Calculated properties

Q: What does CCSD(T)//ωB97X-D3(BJ) give for OH⁻ formation from Cu(OH)2 by gas-phase DEA with loss of neutral Cu(OH) (remark: not checked against measurements)?
A: The thermochemical threshold energy at 0 K is 1.15 eV.